At the r²SCAN+U level, NiGeWO6 (P1, #1) shows a formation energy of -1.80 eV/atom. At the PBEsol+DMFT at 600 K with a fixed double counting, paramagnetic level, CaFeNiP2 (I-4m2, #119) (double counting: fixed, bands: pbesol, kelvin: 600) shows a paramagnet's gap by DMFT of 0.0 eV, a mass enhancement by DMFT of 2.18, an electronic heat capacity coefficient γ by DMFT, per formula unit of 26.8 mJ/(mol K²), a paramagnet's largest lasting local moment along one axis by DMFT of 1.03 μB and a largest instantaneous local moment along one axis by DMFT of 1.91 μB. According to the learned potential PET-MAD, at its own relaxed structure and not DFT's, Be5P6 (Pnn2, #34) has a volume in a learned potential, at its own relaxed structure of 15.06 Å³ per atom, a formation energy in a learned potential, at its own relaxed structures of -0.175 eV per atom and an energy above rivals in a learned potential, at its own relaxed structures of 196 meV per atom. In experiments on Co (β (HCP), P63/mmc), the mean surface energy is 2.1 J/m². At the DFT (r2SCAN) level, the (20-21) surface of hcp Co (P63/mmc) shows a surface energy of 2.53 J/m2. At the DFT (r2SCAN) level, the (130) surface of Mo3B (Cmcm) shows a surface energy of 2.99 J/m2. At the r²SCAN+U level, CrV3O8 (P-1, #2) shows a volume of 11.4 Å³/atom. At the DFT (r2SCAN) level, Ta2Ir5Si (P-62m, #189) shows a density of 18.77 g/cm³, an energy above competing phases of 63 meV/atom, a cohesive energy of 7.74 eV/atom and a states at Fermi level of 0.35 per eV per atom. According to DFT (r2SCAN), TiGe3N5 (R-3m, #166) has a theoretical least direct gap of 1.59 eV.